Simulation summary

quartz (silicon(IV) oxide) (No. 154), $\mathrm{As_{Si}}$-$\mathrm{F_{i}}$, charge +1, spin 1/2, about C1 symmetry, nucleus: F with 1 O at 1.93 Å, part of the defect and with the most spin
functional: r2SCAN on HSE06 geometries
remark: in a test radical the isotropic part was over 25% off the all-electron value
¹⁹F isotropic hfc constant: 721 MHz
¹⁹F axial hyperfine parameter (A∥ − a$_{iso}$)/2: 936 MHz

baddeleyite-type hafnium(IV) oxide, $\mathrm{F_{i}}$-$\mathrm{H_{i}}$, charge -1, spin 1/2, about C1 symmetry, nucleus: F with 3 Hf at 2.10 to 2.49 Å and 2 O at 2.25 Å, part of the defect, 3.45 Å from the atom with the most spin
functional: HSE06
remark: this charge is never the stable one; in a test radical the isotropic part was over 25% off the all-electron value
¹⁹F isotropic hfc constant: 3.97 MHz
¹⁹F axial hyperfine parameter (A∥ − a$_{iso}$)/2: 2.51 MHz

indium gallium zinc oxide (InGaZnO$_4$) (No. 10), $\mathrm{Al_{Ga}}$-$\mathrm{F_{i}}$, Ga and Zn ordered in rows, charge +2, spin 3/2, about C1 symmetry, nucleus: F with 1 Al at 1.84 Å and 2 Zn at 2.01 to 2.03 Å, part of the defect, 2.28 Å from the atom with the most spin
functional: r2SCAN on HSE06 geometries
remark: in a test radical the isotropic part was over 25% off the all-electron value
¹⁹F isotropic hfc constant: -0.06 MHz
¹⁹F axial hyperfine parameter (A∥ − a$_{iso}$)/2: -12.0 MHz